Computed values

Q: What does r2SCAN+U with independent particles and r2SCAN+U's gap, at long wavelengths give for trigonal NiAsO₃ [P3̄1m, no. 162]?
A: The IPA birefringence Δn(0) in the static limit is 0.114 and the independent-particle refractive index in the long-wavelength limit is 2.07.

Task: estimate the r2SCAN with independent particles and HSE06's gap, at long wavelengths result for orthorhombic Bi₂SeS₂ [Pnma, no. 62].
Answer: IPA birefringence Δn(0) in the static limit 0.414 and independent-particle refractive index in the long-wavelength limit 3.30